Calculated properties

| compound | system | theory | remark | conversion energy ΔE_conv [eV] |
|---|---|---|---|---|
| clean monoclinic HfO₂(1̄11) surface | reaction Hf* + 2 BF3(g) → [2 B in Hf's place, with 2 F adsorbed]* + HfF4(g) at a top Hf atom (originally bonded to 6 O), lateral cell area of 1.31 nm² | HSE06-D3(BJ)//r2SCAN+rVV10 | not checked against measurements | -1.73 |
| clean In₂O₃(111) surface of the bixbyite phase | reaction In* + SnCl4(g) → [1 Sn in In's place, with 1 Cl adsorbed]* + InCl3(g) at a top In atom (originally bonded to 5 O), lateral cell area of 1.78 nm² | ωB97M-V//r2SCAN+rVV10 | not checked against measurements | -1.13 |
| bare β-Ga2O3(010) | reaction Ga* + WF6(g) → [1 W in Ga's place, with 3 F adsorbed]* + GaF3(g) at a top Ga atom (originally bonded to 3 O), 1.37 nm² cell | RPBE//r2SCAN+rVV10 | not checked against measurements; the surface is metastable, as it has a lower form | -2.63 |